Relaxed structures from a DFT study of P substituting for Mo at the coincidence interface of tetragonal MoSi2(110) with two sheets of graphene

They can include metastable forms and reference structures, such as a clean host or a free molecule. Learned potentials proposed many of the starting structures, and made any amorphous part.

A periodic cell (C52Mo23PSi48), relaxed in r2SCAN+rVV10 with the first 38 atoms held:
124
Lattice="9.0194 0 0 4.4882 7.8234 0 0.1431 -0.2157 21.3268" pbc="T T T"
C 0.229 -0.022 15.705
C 7.858 0.377 15.692
C 2.656 0.578 15.69
C 1.267 0.98 15.689
C 5.082 1.182 15.696
C 3.694 1.58 15.695
C 7.508 1.781 15.691
C 6.119 2.185 15.692
C 9.935 2.381 15.688
C 8.547 2.784 15.687
C 3.344 2.985 15.715
C 10.973 3.387 15.701
C 5.771 3.59 15.687
C 4.384 3.991 15.701
C 8.198 4.189 15.678
C 6.811 4.592 15.677
C 10.623 4.79 15.678
C 9.237 5.19 15.684
C 4.03 5.392 15.701
C 11.661 5.792 15.689
C 6.461 5.994 15.694
C 5.07 6.396 15.718
C 8.884 6.595 15.711
C 7.495 6.999 15.694
C 11.312 7.197 15.695
C 9.923 7.601 15.713
Si 2.821 0.325 19.046
Si 11.767 5.507 19.044
Si 7.336 0.313 19.058
Si 5.017 1.593 19.059
Si 9.534 1.587 19.059
Mo 2.789 2.919 19.106
Mo 7.305 2.905 19.115
Si 5.071 4.234 19.056
Si 9.578 4.234 19.067
Si 7.263 5.503 19.064
Mo 5.035 6.819 19.105
Mo 9.533 6.828 19.109
Si 2.663 0.519 2.217
Si 7.173 0.521 2.217
Si 4.9 1.816 2.22
Si 9.405 1.813 2.218
Mo 2.646 3.121 2.226
Mo 7.154 3.126 2.227
Si 4.905 4.43 2.221
Si 9.412 4.429 2.221
Si 7.142 5.725 2.221
Si 11.65 5.724 2.217
Mo 4.892 7.032 2.224
Mo 9.402 7.035 2.225
Mo 3.79 1.166 4.478
Mo 8.287 1.169 4.477
Si 1.528 2.472 4.471
Si 6.045 2.475 4.491
Si 3.766 3.762 4.472
Si 8.269 3.763 4.491
Mo 6.025 5.074 4.493
Mo 10.528 5.068 4.479
Si 3.766 6.382 4.461
Si 8.286 6.381 4.472
Si 6.014 7.685 4.461
Si 10.519 7.679 4.47
Si 2.685 0.512 6.723
Si 7.192 0.486 6.719
Si 9.42 1.778 6.724
Mo 2.631 3.101 6.717
Si 4.899 4.434 6.739
Si 7.138 5.729 6.739
Si 11.641 5.7 6.725
Mo 4.887 7.037 6.686
Mo 9.424 7.032 6.715
Si 4.899 1.816 6.771
Mo 7.171 3.094 6.796
Si 9.409 4.429 6.775
Mo 3.8 1.162 8.892
Mo 10.52 5.06 8.901
Mo 5.969 5.161 8.861
Si 3.78 6.371 8.903
Si 6.013 7.666 8.9
P 7.929 1.78 8.998
Si 1.657 2.531 9.025
Si 3.715 3.829 8.992
Si 8.249 6.455 8.992
Si 10.404 7.599 9.016
Si 5.848 2.677 9.126
Si 8.185 4.035 9.138
C 0.285 0.066 12.415
C 4.101 0.267 12.422
C 2.712 0.668 12.421
C 6.528 0.868 12.423
C 5.139 1.27 12.43
C 8.954 1.469 12.418
C 7.565 1.871 12.429
C 2.362 2.073 12.425
C 9.993 2.472 12.417
C 4.789 2.673 12.439
C 3.401 3.075 12.431
C 7.215 3.273 12.437
C 5.828 3.675 12.432
C 9.641 3.876 12.414
C 8.252 4.277 12.423
C 3.051 4.478 12.415
C 10.68 4.879 12.401
C 5.476 5.08 12.414
C 4.087 5.483 12.417
C 7.902 5.682 12.418
C 6.514 6.085 12.413
C 10.328 6.285 12.411
C 8.939 6.685 12.421
C 12.755 6.886 12.412
C 11.366 7.288 12.414
C 6.162 7.489 12.417
Mo 3.921 0.956 21.312
Mo 8.432 0.952 21.312
Si 1.68 2.267 21.267
Si 6.19 2.266 21.272
Si 3.899 3.553 21.268
Si 8.408 3.552 21.274
Mo 6.165 4.865 21.313
Mo 10.676 4.865 21.313
Si 3.922 6.177 21.267
Si 8.432 6.179 21.27
Si 6.144 7.463 21.267
Si 10.652 7.463 21.267

A periodic cell (C52Mo23PSi48), relaxed in r2SCAN+rVV10 with the first 38 atoms held:
124
Lattice="9.0194 0 0 4.4882 7.8234 0 0.1431 -0.2157 21.3268" pbc="T T T"
C 0.229 -0.022 15.705
C 7.858 0.377 15.692
C 2.656 0.578 15.69
C 1.267 0.98 15.689
C 5.082 1.182 15.696
C 3.694 1.58 15.695
C 7.508 1.781 15.691
C 6.119 2.185 15.692
C 9.935 2.381 15.688
C 8.547 2.784 15.687
C 3.344 2.985 15.715
C 10.973 3.387 15.701
C 5.771 3.59 15.687
C 4.384 3.991 15.701
C 8.198 4.189 15.678
C 6.811 4.592 15.677
C 10.623 4.79 15.678
C 9.237 5.19 15.684
C 4.03 5.392 15.701
C 11.661 5.792 15.689
C 6.461 5.994 15.694
C 5.07 6.396 15.718
C 8.884 6.595 15.711
C 7.495 6.999 15.694
C 11.312 7.197 15.695
C 9.923 7.601 15.713
Si 2.821 0.325 19.046
Si 11.767 5.507 19.044
Si 7.336 0.313 19.058
Si 5.017 1.593 19.059
Si 9.534 1.587 19.059
Mo 2.789 2.919 19.106
Mo 7.305 2.905 19.115
Si 5.071 4.234 19.056
Si 9.578 4.234 19.067
Si 7.263 5.503 19.064
Mo 5.035 6.819 19.105
Mo 9.533 6.828 19.109
Si 2.662 0.515 2.216
Si 7.172 0.515 2.207
Si 4.901 1.812 2.215
Si 9.41 1.81 2.211
Mo 2.651 3.115 2.204
Mo 7.16 3.12 2.215
Si 4.907 4.426 2.208
Si 9.418 4.428 2.21
Si 7.144 5.723 2.212
Si 11.653 5.722 2.215
Mo 4.892 7.03 2.212
Mo 9.4 7.035 2.204
Si 1.53 2.469 4.448
Mo 10.537 5.071 4.441
Si 8.287 6.376 4.448
Mo 3.785 1.159 4.468
Mo 8.293 1.157 4.461
Si 6.047 2.47 4.466
Si 3.772 3.768 4.453
Si 8.288 3.768 4.482
Mo 6.026 5.071 4.46
Si 3.772 6.376 4.469
Si 6.006 7.67 4.47
Si 10.529 7.673 4.454
Si 2.671 0.51 6.724
Si 7.182 0.5 6.742
Si 4.916 1.81 6.742
Si 9.406 1.796 6.7
Mo 2.657 3.1 6.664
Mo 7.186 3.124 6.709
Si 4.908 4.428 6.741
Si 7.141 5.711 6.701
Si 11.622 5.694 6.726
Mo 4.882 7.014 6.727
Mo 9.399 7.032 6.665
Si 9.465 4.444 6.785
Mo 3.802 1.163 8.895
Mo 8.315 1.175 8.885
Si 1.551 2.384 8.868
Si 3.721 3.77 8.914
Mo 6.066 5.063 8.883
Si 8.237 6.425 8.875
Si 10.517 7.602 8.916
Si 6.096 2.488 9.008
Si 8.276 3.748 8.952
Si 6.077 7.7 9.023
Si 4.075 6.535 9.168
P 11.32 5.503 9.782
C 5.447 -0.021 12.498
C 4.058 0.379 12.461
C 7.872 0.579 12.476
C 6.483 0.983 12.476
C 1.28 1.183 12.463
C 8.911 1.585 12.451
C 3.706 1.784 12.46
C 2.317 2.186 12.471
C 6.133 2.386 12.459
C 4.744 2.787 12.469
C 8.559 2.99 12.459
C 7.172 3.39 12.458
C 10.986 3.589 12.508
C 9.598 3.993 12.485
C 4.391 4.189 12.497
C 3.006 4.589 12.547
C 6.821 4.793 12.451
C 5.43 5.195 12.468
C 9.248 5.397 12.499
C 7.859 5.798 12.466
C 10.285 6.401 12.543
C 5.079 6.599 12.492
C 12.712 7 12.532
C 7.506 7.2 12.464
C 6.119 7.602 12.466
C 11.675 5.998 12.566
Mo 8.434 0.95 21.304
Mo 3.921 0.954 21.301
Si 1.68 2.264 21.267
Si 6.191 2.263 21.269
Si 8.411 3.55 21.269
Si 3.902 3.552 21.266
Mo 6.168 4.863 21.305
Mo 10.678 4.864 21.303
Si 3.924 6.176 21.264
Si 8.432 6.178 21.269
Si 6.145 7.462 21.265
Si 10.654 7.463 21.266

A periodic cell (C52Mo23PSi48), relaxed in r2SCAN+rVV10 with the first 38 atoms held:
124
Lattice="9.0194 0 0 4.4882 7.8234 0 0.1431 -0.2157 21.3268" pbc="T T T"
C 0.229 -0.022 15.705
C 7.858 0.377 15.692
C 2.656 0.578 15.69
C 1.267 0.98 15.689
C 5.082 1.182 15.696
C 3.694 1.58 15.695
C 7.508 1.781 15.691
C 6.119 2.185 15.692
C 9.935 2.381 15.688
C 8.547 2.784 15.687
C 3.344 2.985 15.715
C 10.973 3.387 15.701
C 5.771 3.59 15.687
C 4.384 3.991 15.701
C 8.198 4.189 15.678
C 6.811 4.592 15.677
C 10.623 4.79 15.678
C 9.237 5.19 15.684
C 4.03 5.392 15.701
C 11.661 5.792 15.689
C 6.461 5.994 15.694
C 5.07 6.396 15.718
C 8.884 6.595 15.711
C 7.495 6.999 15.694
C 11.312 7.197 15.695
C 9.923 7.601 15.713
Si 2.821 0.325 19.046
Si 11.767 5.507 19.044
Si 7.336 0.313 19.058
Si 5.017 1.593 19.059
Si 9.534 1.587 19.059
Mo 2.789 2.919 19.106
Mo 7.305 2.905 19.115
Si 5.071 4.234 19.056
Si 9.578 4.234 19.067
Si 7.263 5.503 19.064
Mo 5.035 6.819 19.105
Mo 9.533 6.828 19.109
Si 2.656 0.517 2.209
Si 7.167 0.517 2.212
Si 4.894 1.814 2.205
Si 9.403 1.812 2.208
Mo 2.64 3.12 2.212
Mo 7.15 3.124 2.202
Si 4.899 4.428 2.214
Si 9.411 4.429 2.21
Si 7.138 5.724 2.215
Si 11.649 5.724 2.206
Mo 4.889 7.028 2.202
Mo 9.397 7.033 2.209
Mo 8.283 1.161 4.437
Si 8.272 3.762 4.447
Si 6.002 7.68 4.446
Mo 3.775 1.16 4.456
Si 1.513 2.464 4.479
Si 6.029 2.464 4.45
Si 3.753 3.761 4.465
Mo 6.016 5.072 4.465
Mo 10.527 5.075 4.457
Si 3.761 6.381 4.45
Si 8.282 6.385 4.466
Si 10.517 7.679 4.464
Si 2.66 0.514 6.697
Si 7.2 0.531 6.714
Si 4.895 1.797 6.737
Mo 2.615 3.099 6.706
Mo 7.144 3.124 6.661
Si 4.886 4.415 6.74
Si 9.414 4.427 6.699
Si 7.13 5.714 6.72
Si 11.64 5.725 6.739
Mo 4.889 7.017 6.661
Mo 9.408 7.033 6.718
Si 9.355 1.78 6.785
Mo 3.739 1.15 8.874
Si 6.101 2.435 8.915
Si 8.255 3.822 8.874
Mo 10.513 5.04 8.879
Mo 5.997 5.057 8.892
Si 12.795 6.434 8.916
Si 6.057 7.618 8.871
Si 10.542 2.467 8.955
Si 3.71 3.728 8.997
Si 8.215 6.333 9.007
Si 10.215 7.499 9.142
P 7.49 0.683 9.808
C 0.31 0.091 12.51
C 4.127 0.292 12.486
C 2.737 0.694 12.469
C 5.166 1.296 12.525
C 8.979 1.496 12.525
C 2.387 2.097 12.472
C 10.017 2.497 12.482
C 4.814 2.699 12.494
C 3.426 3.1 12.471
C 7.241 3.3 12.511
C 5.852 3.701 12.484
C 9.665 3.902 12.468
C 8.278 4.303 12.481
C 3.075 4.503 12.463
C 10.704 4.906 12.459
C 5.5 5.105 12.453
C 4.111 5.508 12.475
C 7.928 5.708 12.466
C 6.539 6.11 12.456
C 10.354 6.312 12.501
C 8.965 6.712 12.488
C 12.779 6.91 12.52
C 6.186 7.514 12.47
C 6.55 0.895 12.576
C 7.59 1.899 12.561
C 11.39 7.312 12.556
Mo 3.918 0.954 21.301
Mo 8.43 0.95 21.302
Si 1.677 2.266 21.264
Si 6.186 2.264 21.266
Si 3.897 3.552 21.267
Si 8.408 3.552 21.27
Mo 6.164 4.864 21.303
Mo 10.674 4.864 21.302
Si 3.92 6.175 21.263
Si 8.429 6.178 21.267
Si 6.143 7.463 21.265
Si 10.65 7.463 21.265

A periodic cell (C52Mo23PSi48), relaxed in r2SCAN+rVV10 with the first 38 atoms held:
124
Lattice="9.0194 0 0 4.4882 7.8234 0 0.1431 -0.2157 21.3268" pbc="T T T"
C 0.229 -0.022 15.705
C 7.858 0.377 15.692
C 2.656 0.578 15.69
C 1.267 0.98 15.689
C 5.082 1.182 15.696
C 3.694 1.58 15.695
C 7.508 1.781 15.691
C 6.119 2.185 15.692
C 9.935 2.381 15.688
C 8.547 2.784 15.687
C 3.344 2.985 15.715
C 10.973 3.387 15.701
C 5.771 3.59 15.687
C 4.384 3.991 15.701
C 8.198 4.189 15.678
C 6.811 4.592 15.677
C 10.623 4.79 15.678
C 9.237 5.19 15.684
C 4.03 5.392 15.701
C 11.661 5.792 15.689
C 6.461 5.994 15.694
C 5.07 6.396 15.718
C 8.884 6.595 15.711
C 7.495 6.999 15.694
C 11.312 7.197 15.695
C 9.923 7.601 15.713
Si 2.821 0.325 19.046
Si 11.767 5.507 19.044
Si 7.336 0.313 19.058
Si 5.017 1.593 19.059
Si 9.534 1.587 19.059
Mo 2.789 2.919 19.106
Mo 7.305 2.905 19.115
Si 5.071 4.234 19.056
Si 9.578 4.234 19.067
Si 7.263 5.503 19.064
Mo 5.035 6.819 19.105
Mo 9.533 6.828 19.109
Si 2.66 0.521 2.187
Si 7.171 0.52 2.193
Si 4.899 1.817 2.194
Si 9.407 1.814 2.199
Mo 2.644 3.125 2.192
Mo 7.156 3.128 2.19
Si 4.906 4.431 2.193
Si 9.416 4.433 2.188
Si 7.144 5.729 2.196
Si 11.654 5.73 2.187
Mo 4.894 7.032 2.187
Mo 9.403 7.038 2.195
Mo 3.779 1.169 4.428
Mo 8.297 1.165 4.422
Si 1.523 2.472 4.444
Si 6.046 2.468 4.429
Si 3.762 3.769 4.42
Si 8.283 3.77 4.421
Mo 6.025 5.079 4.443
Mo 10.537 5.082 4.427
Si 3.768 6.389 4.42
Si 8.289 6.395 4.434
Si 6.009 7.681 4.426
Si 10.533 7.692 4.461
Mo 7.176 3.119 6.641
Si 2.659 0.513 6.684
Si 4.907 1.816 6.658
Si 9.373 1.78 6.692
Mo 2.623 3.107 6.668
Si 4.902 4.401 6.687
Si 9.421 4.457 6.669
Si 7.155 5.704 6.691
Si 11.653 5.733 6.67
Mo 4.888 7.015 6.654
Mo 9.422 7.054 6.677
Si 7.217 0.54 6.805
Mo 3.744 1.136 8.825
Si 6.068 2.373 8.838
Si 10.411 2.747 8.824
Mo 6.022 4.957 8.816
Mo 10.562 5.161 8.829
Si 6.016 7.382 8.82
Si 8.233 3.875 8.902
Si 3.821 6.216 8.904
Si 10.483 7.732 8.94
Si 3.731 3.717 8.967
Si 8.318 6.389 8.955
P 1.713 1.165 10.202
C 6.502 0.76 12.531
C 7.189 3.167 12.54
C 5.801 3.568 12.527
C 8.227 4.17 12.546
C 10.654 4.774 12.541
C 5.449 4.972 12.528
C 4.061 5.374 12.535
C 7.877 5.574 12.547
C 10.303 6.178 12.523
C 12.731 6.78 12.545
C 11.341 7.181 12.527
C 0.259 -0.042 12.621
C 4.075 0.158 12.604
C 5.113 1.161 12.555
C 8.926 1.363 12.63
C 7.541 1.764 12.557
C 4.763 2.566 12.555
C 3.375 2.968 12.605
C 9.615 3.769 12.578
C 3.024 4.373 12.551
C 6.488 5.977 12.56
C 8.914 6.578 12.555
C 6.138 7.378 12.646
C 2.692 0.558 12.695
C 2.34 1.969 12.7
C 9.965 2.37 12.667
Mo 3.921 0.956 21.294
Mo 8.433 0.952 21.295
Si 1.678 2.267 21.256
Si 6.188 2.265 21.259
Si 3.901 3.555 21.257
Si 8.411 3.553 21.261
Mo 6.167 4.865 21.295
Mo 10.677 4.867 21.293
Si 3.923 6.177 21.254
Si 8.432 6.181 21.261
Si 6.145 7.465 21.254
Si 10.653 7.466 21.256

A slab (C52Mo23PSi48), relaxed in r2SCAN+rVV10 with the first 38 atoms held:
124
Lattice="9.0194 0 0 4.4882 7.8234 0 0 0 30.99" pbc="T T F"
C 7.858 0.377 9.85
C 2.656 0.578 9.848
C 1.267 0.98 9.848
C 7.508 1.781 9.849
C 9.935 2.381 9.847
C 8.547 2.784 9.845
C 5.771 3.59 9.845
C 8.198 4.189 9.836
C 6.811 4.592 9.836
C 10.623 4.79 9.837
C 9.237 5.19 9.842
C 11.661 5.792 9.847
C 5.082 1.182 9.855
C 3.694 1.58 9.854
C 6.119 2.185 9.851
C 3.344 2.985 9.873
C 1.954 3.387 9.86
C 4.384 3.991 9.859
C 4.03 5.392 9.86
C 6.461 5.994 9.852
C 5.07 6.396 9.876
C 8.884 6.595 9.87
C 7.495 6.999 9.852
C 11.312 7.197 9.853
C 9.923 7.601 9.871
C 4.717 7.801 9.863
Si 2.821 0.325 13.205
Si 7.336 0.313 13.216
Si 5.017 1.593 13.217
Si 9.534 1.587 13.218
Si 5.071 4.234 13.215
Si 9.578 4.234 13.225
Si 7.263 5.503 13.223
Si 11.767 5.507 13.202
Mo 2.789 2.919 13.265
Mo 7.305 2.905 13.273
Mo 5.035 6.819 13.263
Mo 9.533 6.828 13.267
C 4.084 0.165 6.482
C 2.696 0.567 6.482
C 6.511 0.767 6.482
C 5.122 1.169 6.482
C 8.938 1.369 6.482
C 7.549 1.77 6.482
C 2.345 1.97 6.482
C 9.976 2.372 6.482
C 4.771 2.572 6.482
C 3.383 2.974 6.483
C 7.198 3.174 6.481
C 5.81 3.576 6.482
C 9.625 3.776 6.481
C 8.236 4.178 6.481
C 3.032 4.378 6.483
C 10.663 4.779 6.482
C 5.459 4.979 6.482
C 4.07 5.381 6.483
C 7.885 5.581 6.482
C 6.497 5.983 6.482
C 10.312 6.183 6.482
C 8.923 6.585 6.483
C 12.739 6.785 6.483
C 11.35 7.186 6.483
C 6.146 7.387 6.482
C 4.757 7.788 6.483
Si 1.679 2.271 15.433
Si 6.19 2.269 15.431
Si 3.898 3.556 15.433
Si 8.409 3.554 15.434
Si 3.923 6.18 15.428
Si 8.431 6.182 15.433
Si 6.142 7.466 15.428
Si 10.652 7.466 15.431
Mo 3.92 0.959 15.473
Mo 8.433 0.954 15.476
Mo 6.165 4.867 15.477
Mo 10.676 4.869 15.474
Si 2.804 0.311 17.709
Si 7.317 0.308 17.711
Si 5.037 1.604 17.709
Si 9.553 1.605 17.715
Mo 2.787 2.916 17.72
Mo 7.298 2.91 17.719
Si 5.044 4.218 17.715
Si 9.558 4.22 17.715
Si 7.282 5.513 17.712
Si 11.794 5.515 17.714
Mo 5.035 6.823 17.719
Mo 9.543 6.823 17.717
Mo 3.92 0.96 19.973
Mo 8.442 0.958 19.976
Si 1.678 2.269 19.991
Si 6.182 2.265 19.965
Si 3.9 3.556 19.991
Si 8.416 3.554 19.973
Mo 6.159 4.859 19.976
Mo 10.675 4.868 19.989
Si 3.92 6.174 19.972
Si 8.418 6.174 19.958
Si 6.149 7.471 19.965
Si 10.666 7.476 19.958
Si 2.825 0.281 22.211
Si 7.34 0.306 22.224
Si 5.053 1.571 22.211
Mo 7.28 2.891 22.221
Si 9.555 4.227 22.242
Si 7.272 5.491 22.224
Si 11.789 5.521 22.242
Mo 5.06 6.829 22.22
Mo 9.539 6.83 22.186
Si 9.549 1.612 22.279
Mo 2.804 2.886 22.302
Si 5.041 4.225 22.279
Mo 8.446 0.96 24.399
Mo 6.155 4.858 24.399
Mo 10.627 4.951 24.369
Si 8.435 6.138 24.398
Si 10.688 7.443 24.399
P 3.585 1.541 24.464
Si 6.314 2.339 24.546
Si 8.374 3.615 24.512
Si 3.888 6.241 24.512
Si 6.02 7.393 24.546
Si 1.495 2.472 24.683
Si 3.814 3.817 24.684
